DFT results

Q: What does DFT-r2SCAN give for the (101) surface of HfO2 (P42/nmc) (5.8 Å film)?
A: The ionization potential is 6.89 eV.

Q: What does PET-OMAD-S (machine-learned potential) give for GaAl2As3 (Pmn21)?
A: The lowest optical phonon at the zone centre (negative if imaginary) is 56.43 cm⁻¹.

Q: What does DFT-HSE06 give for phosphorus-site antimony (SbP) (site 1 of 3) in AlB4P3As2 (No. 160) (1/12 substitution)?
A: The calculated widest gap near the Fermi level is 1.105 eV and the calculated gap between filled and empty levels is 1.105 eV.

Task: estimate the r²SCAN+D3(BJ) result for Lu substituting for Zr in 1T-ZrTe2 (P-3m1) (1 in 9).
Answer: lattice constant a 4.013 Å, lattice constant c 6.675 Å, mean distance from the doped site to its 6 nearest neighbours 2.970 Å and change in volume per atom 1.052 %